HISS gives the (001) surface of Fr4RbBr5 (space group Immm) (12.8 Å film) (remark: doubtful: it includes the strain energy of another functional's geometry) a surface energy σ of 0.17 J m-2.
r²SCAN+D3(BJ) gives Sn_In in D022 InPd3 (substitution level 1/8) (remark: doubtful: the average over energy may be far from the value at the Fermi level itself, and can even change the other way) a near-Fermi-level density of states (DOS, window half-width ≈ 0.4 eV) of 0.439 states/eV per atom.
PET-OMat-S (machine-learned potential) gives Sb_S (site 1 of 2) in AlGaS3 (space group No. 155) (substitution level 1/24) a substitution energy E_sub of 2.71 eV.
GGA-PBEsol predicts that AgZrSc4(101) surface (space group No. 123) (9.3 Å thick film) has a near-Fermi-level density of states (DOS, window half-width ≈ 0.2 eV) of 1.530 states/eV per atom.
DFT-LDA gives Ga_i^0 in GaNbF6 (space group No. 149) (24-atom supercell) a M_tot per cell of 1 μ_B and a highest spin moment of any atom of 0.279 μ_B.
mBEEF predicts that W substituting for Si in Mg2SiO4 (space group Cmc21) (1 in 10) (remark: doubtful: it includes the strain energy of another functional's geometry) has a substitution energy E_sub of 4.13 eV.
GGA-PBEsol predicts that V_Ca^0 in Zn7NiCa2 (space group No. 115) (30-atom supercell, referenced to the pure elements) has a formation energy E_f of 3.08 eV.
r2SCAN meta-GGA gives P_N (next to 2 Hf and 4 Y) in HfY4N5 (space group No. 87) (substitution level 1/15) a unit-cell parameter a of 7.698 Å, a cell parameter along the c axis of 4.856 Å, an average bond length at the dopant site (6 nearest neighbors) of 2.570 Å and a change in average atomic volume of 3.634 %.
GGA-PBEsol predicts that Li3NaC2O6 (space group No. 164) has an electron band mass of 0.82 m₀.
HISS+SOC predicts that AlInAsSb(11-20) surface (space group No. 156) (6.5 Å thick film) has an E_vac − E_VBM of 5.61 eV.
WC predicts that LaB2C6 (space group No. 191) (remark: doubtful: the cell and its end members may not have kept one structure) has a LaC8–LaB8 mixing energy (P6/mmm endmembers as reference) of -285.8 meV/atom.
r2SCAN meta-GGA gives Mn_Cu in hexagonal delafossite CuScO2 (substitution level 1/8) a M_tot per cell of 4 μ_B and a highest spin moment of any atom of 3.559 μ_B.
DFT-LDA predicts that AlAg4Au5(110) surface (space group No. 123) (8.3 Å thick film) (remark: doubtful) has a near-Fermi-level density of states (DOS, window half-width ≈ 0.2 eV) of 0.255 states/eV per atom.
HSE06 hybrid DFT predicts that Ni3PtFe3Mn(010) surface (space group No. 44) (9.0 Å thick film) (remark: doubtful: it includes the strain energy of another functional's geometry) has a surface energy σ of 1.89 J m-2.
HSE06 hybrid DFT predicts that Se_B in CrB-type NiB (substitution level 1/12) has a near-Fermi-level density of states (DOS, window half-width ≈ 0.4 eV) of 0.254 states/eV per atom.
r2SCAN meta-GGA gives the (0001) surface of ZrZn3 (space group P63/mmc) (8.6 Å film) a nearest-neighbor distance averaged over all atoms of 2.657 Å, a film thickness (nucleus to nucleus) of 6.551 Å and a smallest interatomic separation of 2.612 Å.